Calculated properties

transition-state theory on r2SCAN+rVV10 gives bis(ethylcyclopentadienyl)ruthenium adsorbed on a full inhibitor layer of (3-aminopropyl)triethoxysilane (bound by APTES + H* → SiC7H18NO2* + C2H6O; 1.4 per nm²) on amorphous SiO$_{2}$ with 4.1 OH per 100 Å² of surface (supercell area 1.45 nm², p$_{gas}$ = 10 Pa) (remark: not checked against measurements; one patch of a glass that a learned potential made; the slab has a lower form; with estimated vibrations) a log10 of the equilibrium fractional coverage by the intact molecule, ignoring reactions (250 °C) of -6.8.
transition-state theory on HSE06-D3(BJ)//r2SCAN+rVV10 gives HfCl4 adsorbed on a full inhibitor layer of benzenethiol (bound by PhSH + NH2* → C6H5S* + NH3; 3.4 per nm²), less one molecule per cell, on amorphous Si3N4 with 4.3 NH2 and 4.3 NH per nm² (1.16 nm² cell, gas at 10 Pa) (remark: not checked against measurements; one patch of a glass that a learned potential made; the slab has a lower form; with estimated vibrations) a log10 of the equilibrium fractional coverage by the intact molecule, ignoring reactions (250 °C) of -0.2.
transition-state theory on rev-vdW-DF2//r2SCAN+rVV10 predicts that MoOCl4 adsorbed on TiN(100) (clean surface) (supercell area 1.16 nm², p$_{gas}$ = 10 Pa) (remark: not checked against measurements; the adsorbed molecule has a nearly broken bond) has a log10 of the equilibrium fractional coverage by the intact molecule, ignoring reactions (250 °C) of 0.0.
transition-state theory on r2SCAN+rVV10 gives (cyclopentadienyl)tris(dimethylamido)hafnium adsorbed on a full inhibitor layer of ethanol (bound by EtOH → C2H5O* + ½ H2; 5.7 per nm²) on bare Ru(0001) (1.57 nm² cell, gas at 10 Pa) (remark: not checked against measurements; with estimated vibrations) a log10 of the equilibrium fractional coverage by the intact molecule, ignoring reactions (250 °C) of -9.9.
transition-state theory on rev-vdW-DF2//r2SCAN+rVV10 predicts that 1,3-dimethylimidazol-2-ylidene adsorbed on clean W(110) (supercell area 1.13 nm², p$_{gas}$ = 10 Pa) (remark: this method missed its lab check on desorption) has a log10 of the equilibrium fractional coverage by the intact molecule, ignoring reactions (250 °C) of 0.0.
transition-state theory on rev-vdW-DF2//r2SCAN+rVV10 predicts that bis(ethylbenzene)molybdenum adsorbed on a full inhibitor layer of butylphosphonic acid (bound by BuPO3H2 + OH* → PC4H10O3* + H2O; 5.4 per nm²) on amorphous Al$_{2}$O$_{3}$ with 7.2 OH per 100 Å² of surface (supercell area 1.11 nm², p$_{gas}$ = 10 Pa) (remark: not checked against measurements; crowded by its periodic images; one patch of a glass that a learned potential made; the reference layer relaxed to a lower form; the slab has a lower form; with estimated vibrations) has a log10 of the equilibrium fractional coverage by the intact molecule, ignoring reactions (250 °C) of -8.7.
transition-state theory on rev-vdW-DF2//r2SCAN+rVV10 predicts that acetylacetone (enol) adsorbed on hydroxylated m-ZrO$_{2}$($\bar{1}$11) surface (4.5 bridging OH/nm²) (supercell area 1.33 nm², p$_{gas}$ = 10 Pa) (remark: not checked against measurements) has a log10 of the equilibrium fractional coverage by the intact molecule, ignoring reactions (250 °C) of -5.3.
transition-state theory on HSE06-D3(BJ)//r2SCAN+rVV10 predicts that hexanethiol adsorbed on amorphous HfO$_{2}$ with 6.7 OH per 100 Å² of surface (supercell area 1.19 nm², p$_{gas}$ = 10 Pa) (remark: not checked against measurements; one patch of a glass that a learned potential made) has a log10 of the equilibrium fractional coverage by the intact molecule, ignoring reactions (250 °C) of -0.9.